DFT results

Q: What does PET-OMAD-S (machine-learned potential) give for Ga3As2Sb (P3m1) (on the lattice of In3As2Sb)?
A: The Voigt–Reuss–Hill shear modulus is 25.01 GPa, the modulus of elasticity (Hill average) is 51.76 GPa, the c11 is 53.57 GPa, the c12 is 2.62 GPa, the c13 is -0.40 GPa and the c33 is 56.17 GPa.

Task: estimate the MACE-MPA-0 (machine-learned potential) result for CaMn2Ga2 (I4/mmm).
Answer: Voigt–Reuss–Hill shear modulus 27.61 GPa, modulus of elasticity (Hill average) 72.13 GPa, c11 67.85 GPa, c12 50.39 GPa, c13 58.62 GPa and c33 113.5 GPa

Q: What does PET-OMAD-S (machine-learned potential) give for Sc4InAlN6 (Cm)?
A: The Voigt–Reuss–Hill shear modulus is 129.5 GPa and the modulus of elasticity (Hill average) is 320.7 GPa.

Q: What does DFT (PBE) give for Rb2NaCrF6 (Fm-3m)?
A: The Voigt–Reuss–Hill shear modulus is 23.12 GPa, the modulus of elasticity (Hill average) is 58.10 GPa, the c11 is 70.26 GPa, the c12 is 24.54 GPa, the c44 is 23.29 GPa and the maximum local spin moment is 2.805 μB.

Task: estimate the PET-OMat-S (machine-learned potential) result for Fe2CoMn (Cmcm, orthorhombic).
Answer: Voigt–Reuss–Hill shear modulus 140.9 GPa and modulus of elasticity (Hill average) 311.9 GPa

Task: estimate the PBE+D4 result for sodium monosulfide (P63/mmc, hexagonal).
Answer: Voigt–Reuss–Hill shear modulus 9.23 GPa, modulus of elasticity (Hill average) 25.12 GPa, c11 53.68 GPa, c12 47.86 GPa and c13 15.05 GPa

Task: estimate the MACE-MPA-0 (machine-learned potential) result for WAg (Cmmm, orthorhombic) (remark: doubtful: it relaxed to a cell whose proportions differ from the given one's by over 8%).
Answer: Voigt–Reuss–Hill shear modulus 41.88 GPa and modulus of elasticity (Hill average) 117.5 GPa

Q: What does PET-MAD-S 1.6 (machine-learned potential) give for RbY2CuS4 (Cmcm, orthorhombic)?
A: The Voigt–Reuss–Hill shear modulus is 35.63 GPa and the modulus of elasticity (Hill average) is 88.40 GPa.

Task: estimate the DFT (PBEsol) result for B1 indium mononitride.
Answer: Voigt–Reuss–Hill shear modulus 105.5 GPa, modulus of elasticity (Hill average) 265.0 GPa, c11 290.6 GPa, c12 125.8 GPa, c44 124.5 GPa and isotropic Poisson ratio (VRH) 0.256

Task: estimate the PET-OMat-S (machine-learned potential) result for ZrMnAuIn (P4mm, tetragonal).
Answer: Voigt–Reuss–Hill shear modulus 19.34 GPa, modulus of elasticity (Hill average) 54.39 GPa, c11 105.3 GPa, c12 99.94 GPa, c13 83.15 GPa and c33 128.9 GPa

Q: What does rigid-ion Morse (force field) give for 9R-BaGeO3 (R-3m)?
A: The Voigt–Reuss–Hill shear modulus is 69.27 GPa, the modulus of elasticity (Hill average) is 176.8 GPa, the total energy with respect to the P63/mmc structure is -127.7 meV/atom, the isotropic Poisson ratio (VRH) is 0.276, the longitudinal wave velocity of the polycrystalline aggregate is 5.867 km/s and the transverse elastic wave velocity in the polycrystal is 3.263 km/s.

Q: What does DFT (PBE) give for zinc-blende Si0.5Ge0.5 (F-43m, cubic)?
A: The Voigt–Reuss–Hill shear modulus is 56.21 GPa, the modulus of elasticity (Hill average) is 134.4 GPa, the isotropic Poisson ratio (VRH) is 0.196, the Vickers hardness predicted by an empirical model is 8.488 GPa and the longitudinal wave velocity of the polycrystalline aggregate is 6.266 km/s.

Task: estimate the SevenNet-l3i5 (machine-learned potential) result for Pb2RuNbO6 (P4/mmm, tetragonal).
Answer: Voigt–Reuss–Hill shear modulus 62.87 GPa, modulus of elasticity (Hill average) 167.1 GPa, c11 280.9 GPa, c12 96.74 GPa, c13 103.5 GPa and c33 292.2 GPa

Q: What does PET-OMat-S (machine-learned potential) give for Ir2PtNiSi4 (Pm, monoclinic)?
A: The Voigt–Reuss–Hill shear modulus is 81.61 GPa and the modulus of elasticity (Hill average) is 213.9 GPa.

Q: What does PET-OMat-S (machine-learned potential) give for LaCeNiO4 (I4mm, tetragonal) (remark: doubtful: it relaxed to a cell whose proportions differ from the given one's by over 8%)?
A: The Voigt–Reuss–Hill shear modulus is 65.63 GPa, the modulus of elasticity (Hill average) is 170.4 GPa, the c11 is 249.3 GPa, the c12 is 51.45 GPa, the c13 is 103.9 GPa and the c33 is 256.4 GPa.

Task: estimate the PET-OMat-S (machine-learned potential) result for Ti2AgAl5 (P2).
Answer: Voigt–Reuss–Hill shear modulus 29.25 GPa, modulus of elasticity (Hill average) 79.62 GPa, isotropic Poisson ratio (VRH) 0.361, longitudinal wave velocity of the polycrystalline aggregate 5.633 km/s, transverse elastic wave velocity in the polycrystal 2.626 km/s and θD from elastic constants 345.3 K

Task: estimate the MACE-MPA-0 (machine-learned potential) result for Y4P2O3 (P-6m2).
Answer: Voigt–Reuss–Hill shear modulus 36.49 GPa, modulus of elasticity (Hill average) 98.11 GPa, c11 162.9 GPa, c12 75.74 GPa, c13 72.16 GPa and c33 179.6 GPa

Task: estimate the MACE-MPA-0 (machine-learned potential) result for AgCu3Ni2Sn2 (Amm2, orthorhombic).
Answer: Voigt–Reuss–Hill shear modulus 37.21 GPa, modulus of elasticity (Hill average) 100.3 GPa, isotropic Poisson ratio (VRH) 0.348, longitudinal wave velocity of the polycrystalline aggregate 4.160 km/s, transverse elastic wave velocity in the polycrystal 2.010 km/s and θD from elastic constants 274.4 K

Q: What does PET-OMat-S (machine-learned potential) give for Ni3Cu3Sn2 (Pm)?
A: The Voigt–Reuss–Hill shear modulus is 44.51 GPa, the modulus of elasticity (Hill average) is 120.5 GPa, the isotropic Poisson ratio (VRH) is 0.353, the longitudinal wave velocity of the polycrystalline aggregate is 4.606 km/s, the transverse elastic wave velocity in the polycrystal is 2.195 km/s and the θD from elastic constants is 308.1 K.

Q: What does DFT (PBEsol) give for Ca3AsBr3 (Pm-3m, cubic)?
A: The Voigt–Reuss–Hill shear modulus is 24.36 GPa, the modulus of elasticity (Hill average) is 60.16 GPa, the c11 is 90.33 GPa, the c12 is 11.58 GPa and the c44 is 17.48 GPa.

Q: What does SevenNet-0 (machine-learned potential) give for CuFe (P-6m2, hexagonal)?
A: The Voigt–Reuss–Hill shear modulus is 44.73 GPa, the modulus of elasticity (Hill average) is 119.9 GPa, the c11 is 230.8 GPa, the c12 is 164.3 GPa, the c13 is 40.63 GPa and the c33 is 204.8 GPa.

Q: What does DFT (PBEsol) give for ordered Sn0.5Ge0.5S0.5Se0.5 (P3m1, trigonal)?
A: The Voigt–Reuss–Hill shear modulus is 15.03 GPa, the modulus of elasticity (Hill average) is 38.47 GPa, the c11 is 54.23 GPa, the c12 is 21.05 GPa, the c13 is 21.53 GPa and the c33 is 32.87 GPa.

Q: What does rigid-ion Morse (force field) give for ordered Sr0.5Ca0.5ZrO3 (Imm2, orthorhombic)?
A: The Voigt–Reuss–Hill shear modulus is 89.06 GPa, the modulus of elasticity (Hill average) is 228.3 GPa, the isotropic Poisson ratio (VRH) is 0.282, the longitudinal wave velocity of the polycrystalline aggregate is 7.696 km/s, the transverse elastic wave velocity in the polycrystal is 4.243 km/s and the θD from elastic constants is 589.3 K.

Q: What does MACE-MPA-0 (machine-learned potential) give for NbMoN2 (P-6m2)?
A: The Voigt–Reuss–Hill shear modulus is 139.1 GPa, the modulus of elasticity (Hill average) is 367.1 GPa, the c11 is 504.0 GPa, the c12 is 255.1 GPa, the c13 is 249.2 GPa and the c33 is 539.2 GPa.